Q: What does ωB97X-D3(BJ) give for TiI4 + CH3OH → Ti(CH3O)I3 + HI (gas-phase protonolysis)?
A: The newly formed Ti–O bond distance in product 1 is 1.71 Å, the Ti-O Mayer BO (bond formed, product 1) is 1.19, the net atomic charge of Ti in the first product by Hirshfeld partitioning is 0.31 e, the H-I distance (new bond, second product) is 1.61 Å and the Mayer bond order between the newly bonded H and I atoms in the second product is 0.99.